r²SCAN predicts that tetragonal InGa3Al2N6 (P-4m2) has an electron effective mass m* of 0.21 m₀.
GGA-PBE gives Na2H2AsI (Pm) (remark: doubtful) an electron effective mass m* of 0.06 m₀.